We ran r²SCAN+rVV10 on amorphous Ge35Te34Se31 (remark: a learned potential made the glass) and found that its density ρ is 4.969 g cm⁻³, its Young's modulus (Y) is 21.9 GPa, its average coordination number is 2.73, its mean bond distance is 2.536 Å and its energy of formation from the elements is -0.0598 eV per atom.
When SiAlOx glass (Si:Al = 57:43) is calculated with r²SCAN+rVV10 (remark: a learned potential made the glass), the density ρ is 2.494 g cm⁻³, the Young's modulus (Y) is 84.6 GPa, the average number of nearest neighbors per cation is 4.11, the mean bond distance is 1.693 Å and the energy of formation from the elements is -3.02 eV per atom.
We ran r2SCAN on Co–Si–B glass (58 at.% Co, 14 at.% Si and 28 at.% B) (remark: a learned potential made the glass) and found that its density ρ is 7.375 g cm⁻³, its average coordination number is 11.5, its mean bond distance is 2.340 Å and its energy of formation from the elements is -0.106 eV per atom.
We ran r²SCAN+rVV10 on amorphous Sb30Te47Se23 (remark: a learned potential made the glass) and found that its density ρ is 5.645 g cm⁻³, its Young's modulus (Y) is 20.2 GPa, its average coordination number is 2.54, its mean bond distance is 2.797 Å and its energy of formation from the elements is -0.0410 eV per atom.
When SiMgOx glass (Si:Mg = 61:39) is calculated with a learned potential, the density ρ is 2.510 g cm⁻³, the number density (ρ_N) is 75.35 atoms/nm³ and the coordination number averaged over all cations is 4.274.
We ran r2SCAN on W–N glass (67 at.% W and 33 at.% N) (remark: a learned potential made the glass) and found that its density ρ is 15.87 g cm⁻³, its average coordination number is 9.55, its mean bond distance is 2.639 Å and its energy of formation from the elements is 0.0864 eV per atom.
We ran r²SCAN+rVV10 on silicon lithium oxide glass (Li/(Si+Li) = 0.14) (remark: a learned potential made the glass) and found that its density ρ is 2.355 g cm⁻³, its Young's modulus (Y) is 75.2 GPa, its average number of nearest neighbors per cation is 3.95, its mean bond distance is 1.669 Å and its energy of formation from the elements is -2.93 eV per atom.
When Ge–Se glass (29 at.% Ge and 71 at.% Se) is calculated with r²SCAN+rVV10 (remark: a learned potential made the glass), the density ρ is 4.091 g cm⁻³, the Young's modulus (Y) is 13.7 GPa, the average coordination number is 2.58, the mean bond distance is 2.377 Å and the energy of formation from the elements is -0.179 eV per atom.
We ran r²SCAN+rVV10 on AlLuSiOx glass (Al:Lu:Si = 58:29:13) (remark: a learned potential made the glass) and found that its density ρ is 4.993 g cm⁻³, its Young's modulus (Y) is 126 GPa, its average number of nearest neighbors per cation is 4.89, its mean bond distance is 1.944 Å and its energy of formation from the elements is -3.35 eV per atom.
We ran r²SCAN+rVV10 on Sb–Te–Se glass (35 at.% Sb, 27 at.% Te and 38 at.% Se) (remark: a learned potential made the glass) and found that its density ρ is 5.520 g cm⁻³, its Young's modulus (Y) is 20.3 GPa, its mean bond distance is 2.740 Å and its energy of formation from the elements is -0.105 eV per atom.
When ScAlHfOx glass (Sc:Al:Hf = 36:35:29) is calculated with r²SCAN+rVV10 (remark: a learned potential made the glass), the density ρ is 5.529 g cm⁻³, the Young's modulus (Y) is 142 GPa, the average number of nearest neighbors per cation is 5.65, the mean bond distance is 2.026 Å and the energy of formation from the elements is -3.58 eV per atom.
When SiZnAlOx glass (Si:Zn:Al = 70:24:6) is calculated with r²SCAN+rVV10 (remark: a learned potential made the glass), the density ρ is 2.745 g cm⁻³, the Young's modulus (Y) is 58.3 GPa, the average number of nearest neighbors per cation is 3.98, the mean bond distance is 1.711 Å and the energy of formation from the elements is -2.72 eV per atom.
We ran a learned potential on amorphous Si72Ta28 oxynitride with 15% N and found that its density ρ is 3.810 g cm⁻³, its number density (ρ_N) is 67.18 atoms/nm³ and its coordination number averaged over all cations is 4.297.
When Co–Fe–B glass (53 at.% Co, 22 at.% Fe and 25 at.% B) is calculated with r2SCAN (remark: a learned potential made the glass), the density ρ is 7.919 g cm⁻³, the average coordination number is 12.0, the mean bond distance is 2.396 Å and the energy of formation from the elements is -0.00845 eV per atom.
We ran r2SCAN on Ni–Si–N glass (56 at.% Ni, 20 at.% Si and 24 at.% N) (remark: a learned potential made the glass) and found that its density ρ is 6.479 g cm⁻³, its average coordination number is 9.28, its mean bond distance is 2.367 Å and its energy of formation from the elements is -0.193 eV per atom.
We ran r²SCAN+rVV10 on amorphous Al43Na29Si28 oxide (remark: a learned potential made the glass) and found that its density ρ is 2.526 g cm⁻³, its Young's modulus (Y) is 74.5 GPa, its average number of nearest neighbors per cation is 4.44, its mean bond distance is 1.964 Å and its energy of formation from the elements is -2.96 eV per atom.
We ran r²SCAN+rVV10 on AlSiBOx glass (Al:Si:B = 43:34:23) (remark: a learned potential made the glass) and found that its density ρ is 2.423 g cm⁻³, its Young's modulus (Y) is 74.1 GPa, its average number of nearest neighbors per cation is 3.96, its mean bond distance is 1.656 Å and its energy of formation from the elements is -2.93 eV per atom.
When titanium strontium tantalum oxide glass (Sr/(Ti+Sr+Ta) = 0.13, Ta/(Ti+Sr+Ta) = 0.07) is calculated with r²SCAN+rVV10 (remark: a learned potential made the glass), the density ρ is 4.367 g cm⁻³, the Young's modulus (Y) is 109 GPa, the average number of nearest neighbors per cation is 5.96, the mean bond distance is 2.063 Å and the energy of formation from the elements is -3.32 eV per atom.
We ran r²SCAN+rVV10 on HfLaSiOx glass (Hf:La:Si = 56:27:17) (remark: a learned potential made the glass) and found that its density ρ is 7.408 g cm⁻³, its Young's modulus (Y) is 108 GPa, its average number of nearest neighbors per cation is 6.20, its mean bond distance is 2.181 Å and its energy of formation from the elements is -3.63 eV per atom.
When amorphous Fe51B20Ni18Nb11 is calculated with r2SCAN (remark: a learned potential made the glass), the density ρ is 7.722 g cm⁻³, the average coordination number is 12.1, the mean bond distance is 2.509 Å and the energy of formation from the elements is -0.0129 eV per atom.
We ran r²SCAN+rVV10 on HfAlOx glass (Hf:Al = 61:39) (remark: a learned potential made the glass) and found that its density ρ is 7.558 g cm⁻³, its Young's modulus (Y) is 151 GPa, its average number of nearest neighbors per cation is 5.65, its mean bond distance is 2.008 Å and its energy of formation from the elements is -3.55 eV per atom.
When amorphous Sn65Al26Mg9 oxide is calculated with r²SCAN+rVV10 (remark: a learned potential made the glass), the density ρ is 5.751 g cm⁻³, the Young's modulus (Y) is 145 GPa, the average number of nearest neighbors per cation is 5.56, the mean bond distance is 2.013 Å and the energy of formation from the elements is -2.17 eV per atom.
We ran r2SCAN on amorphous Fe76Si12Zr12 (remark: a learned potential made the glass) and found that its density ρ is 7.144 g cm⁻³, its average coordination number is 12.5, its mean bond distance is 2.657 Å and its energy of formation from the elements is -0.0578 eV per atom.
We ran r²SCAN+rVV10 on In-Sn-O glass (cation ratio In:Sn = 91:9) (remark: a learned potential made the glass) and found that its density ρ is 6.894 g cm⁻³, its Young's modulus (Y) is 114 GPa, its average number of nearest neighbors per cation is 5.66, its mean bond distance is 2.152 Å and its energy of formation from the elements is -1.78 eV per atom.